Computed values

At the DFT-r2SCAN level, a sheet of Sn2SeTe shows a hole effective mass (harmonic mean over directions) of 0.226 m_0.